First-principles data

- hydroxylated (-111) surface of monoclinic HfO2 with 2.3 terminal and 2.3 bridging OH groups per nm², C atom (in C8H13HfO; bonded to H, 2 C and Hf; one of 4 alike) of the adsorbed product of the step O-H* + Hf(MeCp)2Me(OMe) → O-Hf(MeCp)Me(OMe)* + MeCpH, adsorbed at a surface density of 0.76 × 10¹⁴ per cm²: HSE06 ΔSCF on r2SCAN+rVV10 geometries (remark: not checked against measurements; the product may have lower forms) core-level C 1s binding-energy shift (relative to C bonded to H, 2 C and Hf in gaseous Hf(MeCp)2Me(OMe), a mean over 4 such atoms) -0.18 eV
- α-cristobalite SiO2(101) with 2.4 OSiMe3 and 2.4 OH per nm², Cl atom (bonded to Sn; Cl-Sn 2.34 Å) of intact adsorbed SnCl4, coverage 0.61 per nm²: PBEsol ΔSCF on r2SCAN+rVV10 geometries (remark: not checked against measurements; one of several forms of this termination) chemical shift ΔE_b of the chlorine 2p3/2 binding energy relative to chlorine bonded to tin in SnCl4 vapour -2.23 eV